DFT results

Within DFT (r2SCAN), WMo₃N₆ [P2₁/m, monoclinic] is found to have an enthalpy of formation of -0.39 eV/atom.

Within DFT (r2SCAN), Zr₂AgSi [P-1, triclinic] is found to have a D_calc of 6.98 g/cc, a formation energy with respect to competing phases of 38 meV atom⁻¹, an E_coh per atom of 5.31 eV/atom and a DOS at the Fermi level of 0.45 per eV per atom.

In the lab, MgO (Fm-3m) shows a band gap of 8.0 eV (rock-salt, approximate value). MgO was studied in hybrid DFT (HSE06), where its theoretical band gap equals 6.54 eV.

BaMgMoO₅ [P-1, triclinic] was studied in DFT (r2SCAN), where its enthalpy of formation equals -2.72 eV/atom.